Computed values

(H3O)F (space group Pnma); r2SCAN+rVV10; density 1.72 g/cm³; energy above competing phases 7 meV/atom; cohesive energy 3.51 eV/atom
B2C (space group P4/mbm); HSE06 hybrid DFT; net magnetic moment 0.00 μB/atom
Hf2Zr3Ge3 (space group P63/mcm); r2SCAN meta-GGA; formation energy -0.82 eV/atom
CaO2 (space group C2/c); r2SCAN+rVV10; density 3.28 g/cm³; energy above competing phases -17 meV/atom; cohesive energy 4.86 eV/atom; vs observed: CaO2 (I4/mmm): density = 3.23 g/cm³
K2CrTe2 (space group C2/m); r2SCAN+rVV10; formation energy -0.86 eV/atom
TmAgTe2 (space group P3m1); r2SCAN+rVV10; volume 30.7 Å³/atom
BaNbO2N (space group P3121); GGA-PBE; density 6.41 g/cm³; energy above competing phases -24 meV/atom; cohesive energy 6.34 eV/atom
TiO2 (space group Pbcn); an optimally tuned hybrid; calculated band gap 3.92 eV; vs observed: TiO2 (tetragonal): band gap = 3.05 eV
SrZnAl (space group P63/mmc); r2SCAN meta-GGA; net magnetic moment 0.00 μB/atom
Li4Sn (space group R-3m); the RPA on formation and cohesion (on PBEsol's orbitals) (remark: from white Sn); formation energy by the RPA -0.38 eV per atom
PtKrF6 (space group P-1); r2SCAN meta-GGA; largest atomic moment 0.64 μB; magnetisation 0.00 T; size of the spin polarisation at Fermi level 0.0 %; lead of parallel spins over the best other order -1.1 meV per magnetic atom
ScMnBi2 (space group P-3m1); GGA-PBE; self-consistent anisotropy field in PBE 22.3 T; self-consistent magnetic hardness κ in PBE 5.08; self-consistent bound on the energy product in PBE 37 kJ/m³; magnetisation μ0M in PBE 0.43 T
ZnAl3SiN5 (space group P1); r2SCAN meta-GGA; volume 10.4 Å³/atom
Cs2Hg3Te4 (space group Pbcn), spin-paired calculation; r2SCAN+rVV10; volume 37.8 Å³/atom
Cs3AgNiO3 (space group I4mm); r2SCAN meta-GGA; net magnetic moment 0.00 μB/atom
V4Os2BeSi (space group C2); r2SCAN meta-GGA; volume 12.5 Å³/atom
K2NiO3 (space group C2/c); r2SCAN meta-GGA; net magnetic moment 0.00 μB/atom
KIr2Ge2 (space group I4/mmm); r2SCAN meta-GGA; density 9.60 g/cm³; energy above competing phases 2 meV/atom; cohesive energy 4.92 eV/atom; states at Fermi level 0.41 per eV per atom
CrCl2 (space group Pnnm); r2SCAN+U; density 2.90 g/cm³; energy above competing phases -87 meV/atom; vs observed: density = 2.88 g/cm³ (298 K)
ScReSn4 (space group I4/mcm); r2SCAN meta-GGA; bulk modulus 100 GPa
Ba2TmBiO6 (space group R-3); GGA-PBE; formation energy -2.44 eV/atom
Cs2KAuF6 (space group P4/mmm); r2SCAN+rVV10; energy above competing phases 15 meV/atom
Ba2BiF (space group R-3m); r2SCAN meta-GGA; calculated band gap 1.08 eV
NaFe4Nb3O12 (space group P1); r2SCAN+U; formation energy -2.30 eV/atom
Rb2CuHgBr6 (space group C2/c); r2SCAN+rVV10; density 4.78 g/cm³; energy above competing phases 42 meV/atom; cohesive energy 2.61 eV/atom
PaCoAsH2 (space group P-6m2); r2SCAN meta-GGA; density 10.33 g/cm³; energy above competing phases 87 meV/atom; cohesive energy 4.21 eV/atom; states at Fermi level 0.44 per eV per atom
CaIn2Sn (space group P4/mmm); r2SCAN meta-GGA; volume 26.1 Å³/atom
Sr2FeInO5 (space group Ima2); BEEF-vdW; calculated band gap 1.69 eV
GdNi3Al2 (space group P6/mmm); r2SCAN meta-GGA; bulk modulus 133 GPa
Cu4ScO8 (space group I-4); r2SCAN meta-GGA; calculated band gap 0.00 eV
CsGaTe2 (space group C2/c); r2SCAN+rVV10; calculated band gap 1.80 eV
CsMnN2 (space group Fd-3m); r2SCAN meta-GGA; formation energy -0.33 eV/atom